DFT results

La4N2Se3 [C2/c] by r2SCAN+rVV10 → mean Bader basin volume (La) 21.9 Å³, mean Bader basin volume (N) 17.1 Å³, mean Bader basin volume (Se) 34.9 Å³
inverse Heusler Fe2CoGe by r2SCAN → mean Bader basin volume (Fe) 10.7 Å³, mean Bader basin volume (Co) 11.2 Å³, mean Bader basin volume (Ge) 13.5 Å³
Mg2Pt5Si3 [Cmc21] by r2SCAN → mean Bader basin volume (Mg) 5.4 Å³, mean Bader basin volume (Pt) 22.0 Å³, mean Bader basin volume (Si) 10.5 Å³
BaDy2PdO5 [P4/mbm] by r2SCAN → mean Bader basin volume (Ba) 22.0 Å³, mean Bader basin volume (Dy) 12.8 Å³, mean Bader basin volume (Pd) 15.8 Å³, mean Bader basin volume (O) 12.2 Å³
Ca4Cu5P6 [Cmcm] by r2SCAN → mean Bader basin volume (Ca) 13.0 Å³, mean Bader basin volume (Cu) 13.8 Å³, mean Bader basin volume (P) 24.1 Å³
Sm3CuGeS7 [P63] by r2SCAN → mean Bader basin volume (Sm) 17.6 Å³, mean Bader basin volume (Cu) 13.0 Å³, mean Bader basin volume (Ge) 11.8 Å³, mean Bader basin volume (S) 25.4 Å³
KCO [I4/mmm] by r2SCAN → mean Bader basin volume (K) 19.3 Å³, mean Bader basin volume (C) 10.8 Å³, mean Bader basin volume (O) 17.0 Å³
Mg2MnTaN4 [P2/m] by r2SCAN → mean Bader basin volume (Mg) 4.7 Å³, mean Bader basin volume (Mn) 8.1 Å³, mean Bader basin volume (Ta) 9.5 Å³, mean Bader basin volume (N) 13.6 Å³
Ca2MnTaO6 [P21/m] by r2SCAN+U → mean Bader basin volume (Ca) 11.4 Å³, mean Bader basin volume (Mn) 8.1 Å³, mean Bader basin volume (Ta) 8.8 Å³, mean Bader basin volume (O) 13.0 Å³
K4La3ScS8 [R-3m] by r2SCAN+rVV10 → mean Bader basin volume (K) 21.3 Å³, mean Bader basin volume (La) 21.2 Å³, mean Bader basin volume (Sc) 11.0 Å³, mean Bader basin volume (S) 34.5 Å³
CmMnPO [P4/nmm] by r2SCAN → mean Bader basin volume (Cm) 18.1 Å³, mean Bader basin volume (Mn) 12.4 Å³, mean Bader basin volume (P) 24.9 Å³, mean Bader basin volume (O) 12.1 Å³
Ti2CuBi3 [P-4m2] by r2SCAN → mean Bader basin volume (Ti) 12.4 Å³, mean Bader basin volume (Cu) 16.6 Å³, mean Bader basin volume (Bi) 29.5 Å³
Ca2IrCu3 [R-3m] by r2SCAN → mean Bader basin volume (Ca) 13.0 Å³, mean Bader basin volume (Ir) 25.3 Å³, mean Bader basin volume (Cu) 16.4 Å³
Pd2Ag5Au4 [P2/m] by r2SCAN → mean Bader basin volume (Pd) 15.5 Å³, mean Bader basin volume (Ag) 16.7 Å³, mean Bader basin volume (Au) 19.0 Å³
ScAgAuGa [F-43m] by r2SCAN → mean Bader basin volume (Sc) 10.7 Å³, mean Bader basin volume (Ag) 19.6 Å³, mean Bader basin volume (Au) 24.0 Å³, mean Bader basin volume (Ga) 15.9 Å³
C7H14AgF3O3S4Si [P21] by r2SCAN+rVV10 → mean Bader basin volume (F) 15.4 Å³
La6Si2BiTe3 [C2/m] by r2SCAN+rVV10 → mean Bader basin volume (La) 24.5 Å³, mean Bader basin volume (Si) 38.4 Å³, mean Bader basin volume (Bi) 44.2 Å³, mean Bader basin volume (Te) 44.0 Å³
CaScFe2Si2C [Cm] by r2SCAN → mean Bader basin volume (Ca) 12.2 Å³, mean Bader basin volume (Sc) 11.3 Å³, mean Bader basin volume (Fe) 13.8 Å³, mean Bader basin volume (Si) 19.5 Å³, mean Bader basin volume (C) 13.6 Å³
Fe(C3H6O)2(SCN)2 [P-1] by r2SCAN+rVV10 → mean Bader basin volume (N) 17.3 Å³, mean Bader basin volume (H) 6.2 Å³, mean Bader basin volume (Fe) 9.9 Å³, mean Bader basin volume (C) 9.6 Å³, mean Bader basin volume (O) 15.8 Å³, mean Bader basin volume (S) 29.4 Å³
K5BiO5 [C2/c] by r2SCAN → mean Bader basin volume (K) 20.1 Å³, mean Bader basin volume (Bi) 16.5 Å³, mean Bader basin volume (O) 18.8 Å³
Sc2Rh2Ga3Al [Cm] by r2SCAN → mean Bader basin volume (Sc) 11.4 Å³, mean Bader basin volume (Rh) 23.9 Å³, mean Bader basin volume (Ga) 17.4 Å³, mean Bader basin volume (Al) 10.0 Å³
Y4CuIn [C2/c] by r2SCAN → mean Bader basin volume (Y) 22.6 Å³, mean Bader basin volume (Cu) 30.5 Å³, mean Bader basin volume (In) 46.0 Å³
Mn5AuCl12 [C2/m] by r2SCAN+U+rVV10 → mean Bader basin volume (Au) 19.3 Å³, mean Bader basin volume (Mn) 11.2 Å³, mean Bader basin volume (Cl) 28.2 Å³
BaScPd [P4/nmm] by r2SCAN → mean Bader basin volume (Ba) 40.0 Å³, mean Bader basin volume (Sc) 13.6 Å³, mean Bader basin volume (Pd) 45.5 Å³
SrAu2Ge2 [P4/nmm] by r2SCAN → mean Bader basin volume (Sr) 18.8 Å³, mean Bader basin volume (Au) 25.2 Å³, mean Bader basin volume (Ge) 19.2 Å³
Li2UZr2Se6 [C2/m] by r2SCAN → mean Bader basin volume (Li) 4.0 Å³, mean Bader basin volume (U) 21.1 Å³, mean Bader basin volume (Zr) 14.2 Å³, mean Bader basin volume (Se) 33.6 Å³
AcHI [R-3m] by r2SCAN+rVV10 → mean Bader basin volume (Ac) 30.1 Å³, mean Bader basin volume (H) 11.1 Å³, mean Bader basin volume (I) 48.3 Å³
C13H14N2O3 [P-1] by r2SCAN+rVV10 → mean Bader basin volume (C) 9.1 Å³, mean Bader basin volume (H) 6.1 Å³, mean Bader basin volume (O) 15.1 Å³, mean Bader basin volume (N) 17.6 Å³
Na2AgRhBr6 [R3] by r2SCAN+rVV10 → mean Bader basin volume (Na) 9.7 Å³, mean Bader basin volume (Ag) 19.4 Å³, mean Bader basin volume (Rh) 14.9 Å³, mean Bader basin volume (Br) 34.1 Å³
Sr2MgAl3 [R-3m] by r2SCAN → mean Bader basin volume (Sr) 20.7 Å³, mean Bader basin volume (Mg) 10.3 Å³, mean Bader basin volume (Al) 33.0 Å³
Sr2Ca6P [Fm-3m] by r2SCAN → mean Bader basin volume (Sr) 36.1 Å³, mean Bader basin volume (Ca) 31.2 Å³, mean Bader basin volume (P) 48.5 Å³
CaNiIr2Ga4 [R-3m] by r2SCAN → mean Bader basin volume (Ca) 14.5 Å³, mean Bader basin volume (Ni) 11.3 Å³, mean Bader basin volume (Ir) 23.4 Å³, mean Bader basin volume (Ga) 15.0 Å³